ZnPtO₃ (space group R3c); r2SCAN+D3(BJ); E_form: -1.00 eV per atom
Zr₂As₂O (space group C2/m); MACE-MPA-0 (machine-learned potential); E_form: -1.56 eV per atom